Computed values

Compound  Space group  Case  Theory  Remark  Result
ordered HfAuIn0.75Ga0.25  P-43m  -  DFT-PBEsol  -  formation energy per atom -0.45 eV atom⁻¹
ordered GeS0.25Se0.25Te0.5  R3m  -  DFT-r2SCAN  -  a 4.026 Å; unit-cell parameter c 42.92 Å; density 5.431 g/cm³; mean NN distance 2.695 Å; shortest Ge nearest-neighbour distance 2.580 Å; longest Ge–neighbour distance in the first coordination sphere 3.295 Å
PbGe8Si3  P3m1  under 4 GPa pressure  GFN1-xTB (tight binding)  -  volume per atom 23.8 Å³/atom
HfSn2S5Se  Cm  uniaxial strain ∥ [001]: -3%  rVV10  -  calculated Eg^dir 0.391 eV
LaAgMo2O8  I-4  at 15 GPa  AM05  -  calculated Eg^dir 2.025 eV
RbCdBiBr3Cl3  P1  -  DFT-HSE06  doubtful  directionally averaged hole effective mass (harmonic mean) 4.788 m₀
ordered Cd0.4Zn0.6S0.2Se0.8  R3m  (11-20) in-plane biaxial strain of -3%  Stillinger-Weber (force field)  -  volume per atom 23.2 Å³/atom
LaSe2 (lanthanum diselenide)  Immm  (010) in-plane biaxial strain of +2.25%  DFT-r2SCAN  -  strain energy Es 7.660 meV atom⁻¹; mean in-plane normal stress in the tension-positive convention 1.770 GPa
AgGaCl4 (silver tetrachlorogallate)  I-4  -  DFT-r2SCAN  -  lowest Γ-point phonon frequency excluding acoustic modes (imaginary reported as negative) 32.03 cm-1
intermetallic SrPt2ZnGa  I-4m2  -  PET-OMAD-S (machine-learned potential)  -  volume per atom 19.5 Å³/atom
SiC3O8  C2  -  DFT-PBEsol  -  electron effective mass m* 1.67 m₀
ordered In0.5Ga0.5As0.5P0.5  P-4m2  -  DFT-PBEsol  -  volume per atom 23.9 Å³/atom